Calculated properties

Q: What does rev-vdW-DF2 give for SiH3N(CH3)2* → N(CH3)2* + SiH3* on TaSi2(10-12) with Si termination and a CH3 precoverage of 7.9 per nm² (surface cell area 1.53 nm²) (remark: the layer has a lower arrangement that the search missed; the saddle has no imaginary mode on a rigid slab; the surface itself rearranges; the layer rearranges into a higher form than its reference, and a lower one may exist)?
A: The transition-state N–Si bond length for the bond being broken is 2.88 Å, the net Bader charge of the adsorbate at the transition state is -1.21 e and the ZPE difference between transition state and initial state is -0.02 eV.